trigonal Nb<sub>2</sub>TiSiC<sub>4</sub> (space group P3m1); GGA-PBEsol; volume per atom 13 Å^3/atom
NiIn2 (space group I4/mcm); r2SCAN meta-GGA; volume per atom 19 Å^3/atom
rhombohedral CeNiO<sub>3</sub> (space group R-3c); GGA-PBEsol (remark: not the ground state; doubtful); volume per atom 11 Å^3/atom
cubic LaYRu<sub>4</sub> (space group F-43m); GGA-PBEsol; volume per atom 18 Å^3/atom